DFT results

Calculations on the gas-phase dissociative electron attachment e⁻ + SiCl2(NHMe2) → SiCl(NHMe2)⁻ (as loosely held pieces) + Cl with r²SCAN-D4//ωB97X-D3(BJ) (remark: not checked against measurements) yield a thermochemical threshold at 0 K of 3.91 eV.